First-principles data

According to r2SCAN+rVV10, single-layer NbOCl2 with the NbOI2-type structure (+4% in-plane biaxial strain, relaxed starting from a polar phase) (remark: not checked against measurements) has a minimum Nb–O distance for 6-fold coordinated Nb of 1.78 Å, a longest Nb-O distance for 6-coordinate Nb of 2.25 Å, a minimum Nb–Cl distance for 6-fold coordinated Nb of 2.45 Å and a longest Nb-Cl distance for 6-coordinate Nb of 2.55 Å.